Simulation summary

[PET-OMat-S (machine-learned potential)] MnPdCo2Ni4 (Pmm2): bulk modulus = 164 GPa
[PBE+D3(BJ)] t-selenium: bulk modulus = 28 GPa [observed: bulk modulus 9 GPa]
[PET-OMAD-S (machine-learned potential)] ZrSi2CGe2 (Cm): bulk modulus = 100 GPa
[DFT (LDA)] Sr2HfPbO6 (Fm-3m), at 5 GPa: bulk modulus = 191 GPa